Calculated properties

## ordered PbMgS0.5Se1.5 (space group P4mm, tetragonal), -1.5% isotropic strain within the (110) plane
SG4 results
V/N: 23.3 Å³/atom

## Rh2CoIn (space group I4/mmm, tetragonal)
r2SCAN results
remark: doubtful: the cell isn't fully relaxed
V/N: 14.7 Å³/atom

## ordered V3Sn0.5Ge0.5 (space group Pm-3, cubic)
r2SCAN results
V/N: 14.2 Å³/atom

## Ru2Pt7 (space group P-31m, trigonal)
HSE06 results
V/N: 14.7 Å³/atom